Task: estimate the rVV10 result for V₃C₂ (R3̄c, rhombohedral).
Answer: density of states within about 0.4 eV of the Fermi level 0.585 states/eV per atom